Simulation summary

We ran PBEsol+SOC on Y2Ge2O7 (No. 12) (+2% biaxial strain in (001), no Poisson relaxation) (remark: without LO-TO splitting) and found that its top zone-centre optical mode is 899 cm-1.
We ran DFT-PBEsol on Cu2NiCa (No. 160) (remark: without LO-TO splitting) and found that its top zone-centre optical mode is 273 cm-1.
When Au2CdGeS2Se2 (No. 5) is calculated with DFT-r2SCAN (remark: without LO-TO splitting), the top zone-centre optical mode is 364 cm-1.
We ran rVV10 on AcNaSbH (No. 187) (uniaxially strained by +1% along [0001]) (remark: without LO-TO splitting) and found that its top zone-centre optical mode is 784 cm-1.